Simulation summary

Task: estimate the MACE-MPA-0+D3(BJ) (machine-learned potential) result for a neutral vacancy on the Mg sublattice (V$_{\mathrm{Mg}}$) in antifluorite dimagnesium germanide (space group #225) (Ge-rich environment, 24 atoms per supercell).
Answer: E$_{f}$ 1.17 eV

Q: What does rSCAN give for a neutral O interstitial in ScInN2 (space group P3m1) (36-atom cell, from the pure elements) (remark: doubtful: it includes the strain energy of another functional's geometry)?
A: The E$_{f}$ is 0.39 eV.

Task: estimate the GGA-PBE result for a neutral Si vacancy (next to 6 As, 3 Co and 1 Ni) in CoNiSi2As2 (space group R3m) (24-atom cell, from the pure elements).
Answer: E$_{f}$ 0.09 eV

Task: estimate the SevenNet-l3i5 (machine-learned potential) result for Li_i⁰ in tetragonal NbHfO4 (space group P-4m2) (supercell size: 24 atoms, reference: pure elements).
Answer: E$_{f}$ 0.35 eV

Task: estimate the GGA-PBE result for a neutral vacancy on the Sb sublattice (V$_{\mathrm{Sb}}$) in CuPt-ordered Ga$_{2}$AsSb (28-atom cell, chemical potentials of the pure elements).
Answer: E$_{f}$ 2.20 eV

Q: What does GGA-PBE give for a neutral vacancy on the Sn sublattice (V$_{\mathrm{Sn}}$) in rhombohedral Zn$_{2}$SnGeO$_{6}$ (space group #146) (40-atom cell, chemical potentials of the pure elements)?
A: The E$_{f}$ is 8.70 eV.

Q: What does r2SCAN meta-GGA give for a neutral Ti-on-Ta antisite in Ta2TiC3 (space group Immm) (30-atom cell, from the pure elements)?
A: The E$_{f}$ is -0.76 eV.

Task: estimate the RPBE result for a neutral native C interstitial (C$_{\mathrm{i}}$) in trigonal MoSi$_{3}$C$_{4}$ (space group #156) (32-atom cell, chemical potentials of the pure elements) (remark: doubtful: it includes the strain energy of another functional's geometry).
Answer: E$_{f}$ 1.94 eV

Task: estimate the SevenNet-l3i5 (machine-learned potential) result for a neutral vacancy on the Ge sublattice (V$_{\mathrm{Ge}}$) (next to 4 Ge) in monoclinic Ge$_{2}$Si (space group #8) (Ge-rich environment, 30 atoms per supercell).
Answer: E$_{f}$ 1.81 eV

Task: estimate the DFT-LDA result for a neutral H interstitial in BiSb3SeTe5 (space group Cm) (30-atom cell, from the pure elements) (remark: doubtful: it includes the strain energy of another functional's geometry).
Answer: E$_{f}$ 0.75 eV

Q: What does DFT-LDA give for a neutral vacancy on the Na sublattice (V$_{\mathrm{Na}}$) in monoclinic Na$_{2}$FeCoF$_{6}$ (space group #12) (30-atom cell, chemical potentials of the pure elements)?
A: The E$_{f}$ is 2.48 eV.

Task: estimate the PBE+D3(BJ) result for a neutral As-on-In antisite (site 1 of 4) in In8PAs7 (space group R3) (32-atom cell, from the pure elements) (remark: doubtful: it includes the strain energy of another functional's geometry).
Answer: E$_{f}$ 1.00 eV

Q: What does MACE-MPA-0+D3(BJ) (machine-learned potential) give for a neutral vacancy on the S sublattice (V$_{\mathrm{S}}$) in molybdenite (moly disulfide) (space group #194) ((0001) biaxial strain ε = +0.75%, 24-atom cell, Mo-rich limit)?
A: The E$_{f}$ is 1.56 eV.

Task: estimate the MACE-MPA-0+D3(BJ) (machine-learned potential) result for a neutral vacancy on the Hf sublattice (V$_{\mathrm{Hf}}$) (site 1 of 2) in tetragonal Hf$_{2}$GeSiO$_{8}$ (space group #119) (36-atom cell, chemical potentials of the pure elements).
Answer: E$_{f}$ 18.11 eV

Q: What does GGA-PBE give for a neutral vacancy on the Sr sublattice (V$_{\mathrm{Sr}}$) in monoclinic Sr$_{2}$TiSnO$_{6}$ (space group #12) (30-atom cell, chemical potentials of the pure elements)?
A: The E$_{f}$ is 8.55 eV.

Q: What does GGA-PBE give for neutral antisite Si on the Ni sublattice (Si$_{\mathrm{Ni}}$) in monoclinic RuNiSi$_{2}$ (space group #4) (32-atom cell, chemical potentials of the pure elements) (remark: doubtful: it includes the strain energy of another functional's geometry)?
A: The E$_{f}$ is 3.08 eV.